Calculated properties

| Formula | Space group | Theory | Result |
|---|---|---|---|
| trigonal K₃GdNb₂O₈ | P3̄m1 | r2SCAN | 300 K effective density of valence-band states N_V 1.2e+21 cm^-3; spacing between the uppermost valence band and the next one of like spin 0.00 eV; absolute energy difference between the majority- and minority-spin VBMs 0.00 eV |
| rhombohedral Ni₂Fe₃Cr(PO₄)₆ | R3 | r2SCAN+U | 300 K effective density of valence-band states N_V 1.7e+20 cm^-3; spacing between the uppermost valence band and the next one of like spin 0.01 eV; absolute energy difference between the majority- and minority-spin VBMs 0.07 eV |
| RbYScBr6 | P-31c | r2SCAN+rVV10 | 300 K effective density of valence-band states N_V 2.4e+20 cm^-3; spacing between the uppermost valence band and the next one of like spin 0.00 eV |
| monoclinic Mn₂Cr(PO₄)₃ | C2/c | r2SCAN+U | 300 K effective density of valence-band states N_V 1e+20 cm^-3; spacing between the uppermost valence band and the next one of like spin 0.29 eV; absolute energy difference between the majority- and minority-spin VBMs 0.03 eV |